Simulation summary

Task: estimate the PBEsol result for the (110) surface of MgNiN in P4/mmm (11.0 Å film) (remark: doubtful).
Answer: largest on-site spin moment 0.262 μ_B

Task: estimate the MACE-MPA-0 (machine-learned potential) result for the (1 1 0) facet of Fe-Pt-Pd compound Fe5Pt3Pd2 in P4/mmm (7.6-Å-thick slab).
Answer: E_surf 1.88 J m-2

Task: estimate the HSE06 result for the (101) surface of V4MoIr5 in P4/mmm (5.4 Å film).
Answer: theoretical band gap E_g 0.00 eV

Q: What does EV93 give for the Pt-Ni compound Pt3Ni in Pmmm?
A: The electronic density of states near the Fermi level (within about 0.2 eV) is 1.465 states/eV per atom, the average electron speed at the Fermi level is 2.972 10⁵ m/s, the spin polarization around the Fermi energy is -39.07 % and the largest on-site spin moment is 0.865 μ_B.

Q: What does optPBE-vdW give for a thin film exposing the (001) face of Sr-Cu-Sn compound SrCuSn2 (with a thickness of about 9 Å)?
A: The E_vac − E_F is 4.07 eV.

Task: estimate the vdW-DF2 result for AgCu4Al2 in I4/mmm.
Answer: theoretical band gap E_g 0.00 eV

Task: estimate the r2SCAN result for scandium bismuth selenide (Sc3Bi2Se) in C2/m.
Answer: electronic density of states near the Fermi level (within about 0.4 eV) 0.444 states/eV per atom

Q: What does PBEsol give for Ni_Ga⁰ in Ni-Zn-Ga compound NiZnGa in P42/mmc (pure-element reservoirs, 24-atom supercell)?
A: The formation energy is 0.97 eV.

Task: estimate the PBEsol result for potassium sodium carbide (KNaC2) in Pnma.
Answer: average electron effective mass 1.37 m_e

Task: estimate the HISS result for the (100) surface of CsRbBr2F2 in I4mm (8.3 Å film) (remark: doubtful: it includes the strain energy of another functional's geometry).
Answer: E_surf 0.21 J m-2

Task: estimate the HSE06 result for the (001) surface of LiBiF4 in I41/a (8.4 Å film).
Answer: mean NN distance 1.969 Å, slab thickness d between the centres of the outermost atoms 7.265 Å and shortest nearest-neighbor distance 1.851 Å

Q: What does LDA give for the Ag-Pd-Zn-Al compound Ag8PdZnAl2 in Cm (pair in the close arrangement) (remark: doubtful: it includes the strain energy of another functional's geometry)?
A: The pair interaction energy E_int (negative values indicate attraction) is -0.007 eV.